Computed values

At the r²SCAN level, Pu7O12 (R-3) shows a total magnetic moment per atom of 1.68 Bohr magnetons per atom.
At the r2SCAN+rVV10 level, Co2MnNb4Se12 (C2/m) shows a total magnetic moment per atom of 0.01 Bohr magnetons per atom.
At the r2SCAN+rVV10 level, Na3Ce2NpTe6 (C2/m) shows a total magnetic moment per atom of 0.50 Bohr magnetons per atom.
At the r²SCAN level, Cr2Pd3Pt3 (Pmmm) shows a total magnetic moment per atom of 0.00 Bohr magnetons per atom.
At the r2SCAN+rVV10 level, IrO2H5Cl6 (C2/c) shows a total magnetic moment per atom of 0.00 Bohr magnetons per atom.
At the r²SCAN level, ZrCo6Ga5 (Cmmm) shows a total magnetic moment per atom of 0.00 Bohr magnetons per atom.
At the r²SCAN level, CeZnSiH (P3m1) shows a total magnetic moment per atom of 0.25 Bohr magnetons per atom.
At the r²SCAN level, Na3PdCr2S6 (C2/m) shows a total magnetic moment per atom of 0.00 Bohr magnetons per atom.